ordered Na0.5Li2.5P [No. 156], biaxially strained by +2% in the (0001) plane; PBEsol; volume per atom 16 Å³/atom